Simulation summary

DFT-r2SCAN run on Ti₃MoZn₂ (P4/mmm) finished: reflectivity at 450 nm = 53 %, reflectivity at 550 nm = 55 %, reflectivity at 633 nm = 53 %, reflectivity at 650 nm = 53 %
DFT-r2SCAN run on BaNi2P4 (I4/mmm) finished: reflectivity at 450 nm = 37 %, reflectivity at 550 nm = 41 %, reflectivity at 633 nm = 41 %, reflectivity at 650 nm = 41 %
DFT-r2SCAN run on Ag3TeS (R-3) finished: reflectivity at 450 nm = 37 %, reflectivity at 550 nm = 33 %, reflectivity at 633 nm = 28 %, reflectivity at 650 nm = 26 %
DFT-r2SCAN run on LaAuGa₅ (P4/mmm) finished: reflectivity at 450 nm = 65 %, reflectivity at 550 nm = 70 %, reflectivity at 633 nm = 68 %, reflectivity at 650 nm = 67 %
DFT-r2SCAN run on MgCo₂Sn₄ (R-3m) finished: reflectivity at 450 nm = 47 %, reflectivity at 550 nm = 47 %, reflectivity at 633 nm = 47 %, reflectivity at 650 nm = 48 %
DFT-r2SCAN run on Pd₄Cu₃Au (Pmma) finished: reflectivity at 450 nm = 55 %, reflectivity at 550 nm = 60 %, reflectivity at 633 nm = 62 %, reflectivity at 650 nm = 63 %
DFT-r2SCAN run on Zr₂Zn₁₆In (R3m) finished: reflectivity at 450 nm = 60 %, reflectivity at 550 nm = 55 %, reflectivity at 633 nm = 57 %, reflectivity at 650 nm = 57 %
DFT-r2SCAN run on YScPd2Ga2 (P-3m1) finished: reflectivity at 450 nm = 43 %, reflectivity at 550 nm = 47 %, reflectivity at 633 nm = 53 %, reflectivity at 650 nm = 55 %
r²SCAN+rVV10 run on EuCd₂As₂ (P-3m1) finished: reflectivity at 450 nm = 44 %, reflectivity at 550 nm = 37 %, reflectivity at 633 nm = 34 %, reflectivity at 650 nm = 34 %
DFT-r2SCAN run on Sc₂RuZn₃ (P6₃/mmc) finished: reflectivity at 450 nm = 56 %, reflectivity at 550 nm = 57 %, reflectivity at 633 nm = 57 %, reflectivity at 650 nm = 57 %
DFT-r2SCAN run on TiNb₄Mo₃ (Pmmm) finished: reflectivity at 450 nm = 57 %, reflectivity at 550 nm = 58 %, reflectivity at 633 nm = 60 %, reflectivity at 650 nm = 60 %
DFT-r2SCAN run on Sr₄NiRh₂C₅ (C2/m) finished: reflectivity at 450 nm = 33 %, reflectivity at 550 nm = 33 %, reflectivity at 633 nm = 34 %, reflectivity at 650 nm = 35 %